Simulation summary

VCa3N3 in Cmcm, no. 63, vanadium-site Sn, sublattice concentration 1/4 / HSE / calculated highest occupied to lowest unoccupied eigenvalue gap 0.819 eV / net spin magnetisation per cell 1 μ_B / maximum local spin moment 0.120 μ_B
CuMoZr2, (110)-oriented film, roughly 7 angstroms thick / GGA-PBEsol / DOS within ~0.2 eV of EF 1.094 states/eV per atom
CuAu2Ti in P4/mmm, no. 123, (110) slab, 4.2-Å-thick slab / LDA+SOC (remark: doubtful) / maximum local spin moment 0.732 μ_B
Ni2PtCo3 in C2/m, no. 12, (110) slab, 9.7-Å-thick slab / DFT-LDA / DOS within ~0.2 eV of EF 1.464 states/eV per atom / spin polarization near EF -73.29 % / maximum local spin moment 1.987 μ_B
Sr4SSe3 in P2/c, (110) surface, 11.0 Å film / PET-OMat-S (machine-learned potential) / surface energy per unit area 0.54 J m⁻²
CuFrAs in C2/m, no. 12 / GGA-PBEsol / DOS within ~0.2 eV of EF 0.691 states/eV per atom
CaSrSi in F-43m, no. 216, (110) slab, 5.2-Å-thick slab / vdW-DF-C09 / electron affinity 1.41 eV
Al4In3AuBa2 in P-4m2, no. 115, In-site Si (4-fold site), 16.7% Si doping / GGA-PBEsol (remark: doubtful) / DOS within ~0.4 eV of EF 0.342 states/eV per atom
MgCu9Sn2 in R-3m, Zn substituting for Cu (site 1 of 3), 11.1% Zn / r²SCAN / DOS within ~0.4 eV of EF 0.296 states/eV per atom
Hf6AuAs2 in P-62m / HSE / calculated Eg 0.00 eV
WO2Cl2 in Cc, no. 9, freestanding sheet, number of layers: 2 / HSE / ionization potential 8.97 eV
Zn2La3Sr in P4/mmm, no. 123 / PET-OMat-S (machine-learned potential) / bulk modulus B 27 GPa
sulphotsumoite (Bi3Te2S), Bi-site Ti (next to 3 Bi), sublattice concentration 1/18 / DFT-LDA (remark: doubtful) / net spin magnetisation per cell 0.000 μ_B / maximum local spin moment 0.000 μ_B
Al3In2P5 in Cm, no. 8, Al-site Ga (site 2 of 3), sublattice concentration 1/9 / HSE (remark: doubtful: it includes the strain energy of another functional's geometry) / energy of substitution 0.48 eV
AgAu3 in Cmmm, no. 65, neutral Ag vacancy defect, supercell of 32 atoms, under gold-rich conditions / MACE-MPA-0 (machine-learned potential) / formation enthalpy 0.43 eV
Ni2CoV2Si4 in P3m1, no. 156, (11-20) slab, 7.5-Å-thick slab / r²SCAN / work function φ 4.43 eV
PtHfS4 in C2/m, no. 12, freestanding sheet, number of layers: 2 / PET-MAD-S 1.6+D3(BJ) (machine-learned potential) / energy of cleavage 0.36 J m⁻²
La2Pt4SnSi3 in P-4m2, neutral La-on-Pt antisite (site 1 of 3), 30-atom cell / r²SCAN / DOS within ~0.4 eV of EF 0.433 states/eV per atom
6H-RuBaO3, Ru-site Sb (site 2 of 2), sublattice concentration 1/6 / r2SCAN+rVV10 / DOS within ~0.4 eV of EF 0.587 states/eV per atom
HgCdSSe in P3m1, no. 156, (11-20) slab, 6.3-Å-thick slab / HSE / calculated Eg 2.36 eV
NbS2 in P-6m2, no. 187 / HSEsol / calculated Eg 0.00 eV [experiment: NbS2 (2H, P63/mmc): band gap = 0 eV (a metal, no gap)]
MnSbSe2Br in Pnma, no. 62, (010) slab, 7.9-Å-thick slab / HISS (remark: not the ground state) / calculated Eg 2.64 eV
AgTi2 in I4/mmm, no. 139, Ti-site Pt, sublattice concentration 1/18 / HISS / DOS within ~0.4 eV of EF 0.475 states/eV per atom
SnHfS2Te2 in P-3m1, no. 164, neutral S vacancy defect, 24 atoms per supercell / r²SCAN / DOS within ~0.4 eV of EF 0.205 states/eV per atom